{"compound": "monoclinic Zn₂HfO₄", "space_group": "C2/m", "method": "r²SCAN", "energy above the convex hull [meV per atom]": 68, "cohesive energy Ec [eV/atom]": 5.45, "calculated density [g/cm^3]": 6.96, "heat of formation with spin-orbit effects included [eV/atom]": -2.494}
{"compound": "rhombohedral La₂NiCoO₆", "space_group": "R3̄", "method": "r2SCAN+U", "energy above the convex hull [meV per atom]": 0.0, "calculated density [g/cm^3]": 7.12}
{"compound": "ZnMnO3", "space_group": "R-3", "method": "r2SCAN+U", "energy above the convex hull [meV per atom]": 8, "calculated density [g/cm^3]": 5.72}
{"compound": "LaScGe2O7", "space_group": "C2", "method": "r²SCAN", "energy above the convex hull [meV per atom]": 10, "cohesive energy Ec [eV/atom]": 6.02, "calculated density [g/cm^3]": 4.85}
{"compound": "orthorhombic Y₃IrO₇", "space_group": "Cmcm", "method": "r²SCAN", "energy above the convex hull [meV per atom]": 0.0, "cohesive energy Ec [eV/atom]": 6.52, "calculated density [g/cm^3]": 6.66, "heat of formation with spin-orbit effects included [eV/atom]": -2.958}
{"compound": "orthorhombic indium niobate", "space_group": "Pnc2", "method": "r²SCAN", "energy above the convex hull [meV per atom]": 24, "cohesive energy Ec [eV/atom]": 5.85, "calculated density [g/cm^3]": 6.19}
{"compound": "orthorhombic CaMg₂WN₄", "space_group": "Pmn2₁", "method": "r²SCAN", "energy above the convex hull [meV per atom]": 1, "cohesive energy Ec [eV/atom]": 5.22, "calculated density [g/cm^3]": 4.86, "heat of formation with spin-orbit effects included [eV/atom]": -1.136}
{"compound": "KInTe2", "space_group": "I4/mcm", "method": "r2SCAN+rVV10", "energy above the convex hull [meV per atom]": 0.0, "cohesive energy Ec [eV/atom]": 3.03, "calculated density [g/cm^3]": 5.01, "heat of formation with spin-orbit effects included [eV/atom]": -0.877}
{"compound": "rhombohedral HgAsP", "space_group": "R3m", "method": "r2SCAN+rVV10", "energy above the convex hull [meV per atom]": 63, "cohesive energy Ec [eV/atom]": 2.39, "calculated density [g/cm^3]": 6.85, "heat of formation with spin-orbit effects included [eV/atom]": 0.084}
{"compound": "monoclinic ordered CuIn₀.₅Ga₀.₅TeSe", "space_group": "C2", "method": "r2SCAN+rVV10", "energy above the convex hull [meV per atom]": 34, "cohesive energy Ec [eV/atom]": 3.46, "calculated density [g/cm^3]": 5.89, "heat of formation with spin-orbit effects included [eV/atom]": -0.408}
{"compound": "rhombohedral lutetium carbodiimide", "space_group": "R3̄c", "method": "r²SCAN", "energy above the convex hull [meV per atom]": 0.0, "cohesive energy Ec [eV/atom]": 6.39, "calculated density [g/cm^3]": 4.67}
{"compound": "hexagonal indium monotelluride", "space_group": "P6₃/mmc", "method": "r2SCAN+rVV10", "energy above the convex hull [meV per atom]": 0.0, "cohesive energy Ec [eV/atom]": 3.01, "calculated density [g/cm^3]": 5.60, "heat of formation with spin-orbit effects included [eV/atom]": -0.434, "experiment": "InTe (I4/mcm): density 6.29 g/cm³ (298 K), formation enthalpy -17.2 kcal/mol, or -0.373 eV/atom (298 K)"}
{"compound": "orthorhombic Ba₂NbO₃N", "space_group": "Cmcm", "method": "r²SCAN", "energy above the convex hull [meV per atom]": 0.0, "cohesive energy Ec [eV/atom]": 6.06, "calculated density [g/cm^3]": 6.23}
{"compound": "monoclinic SrMn₄O₈", "space_group": "C2/m", "method": "r2SCAN+U", "energy above the convex hull [meV per atom]": 28, "calculated density [g/cm^3]": 3.99}
{"compound": "monoclinic Na₅AuO₄", "space_group": "C2/m", "method": "r²SCAN", "energy above the convex hull [meV per atom]": 0.0, "cohesive energy Ec [eV/atom]": 3.28, "calculated density [g/cm^3]": 4.29, "heat of formation with spin-orbit effects included [eV/atom]": -1.276}
{"compound": "orthorhombic BaLaCuTe₂S", "space_group": "Cmcm", "method": "r2SCAN+rVV10", "energy above the convex hull [meV per atom]": 43, "cohesive energy Ec [eV/atom]": 4.78, "calculated density [g/cm^3]": 5.89, "heat of formation with spin-orbit effects included [eV/atom]": -1.668}